First-principles data

- Sc5TiZn6 in Cmmm: r2SCAN average QTAIM charge of Sc 1.44 e, average QTAIM charge of Ti 0.98 e, average QTAIM charge of Zn -1.36 e
- Sn₄AgIr₃Ba₂ in P4̄m2: r2SCAN average QTAIM charge of Ba 1.29 e, average QTAIM charge of Ir -1.27 e, average QTAIM charge of Ag -0.33 e, average QTAIM charge of Sn 0.39 e
- CaFr₂I₂Cl₂ in I4/mmm: r2SCAN+rVV10 average QTAIM charge of Fr 0.84 e, average QTAIM charge of Ca 1.57 e, average QTAIM charge of I -0.79 e, average QTAIM charge of Cl -0.84 e
- InBiSe₃ in Cmc2₁: r2SCAN+rVV10 average QTAIM charge of Bi 1.12 e, average QTAIM charge of In 1.17 e, average QTAIM charge of Se -0.76 e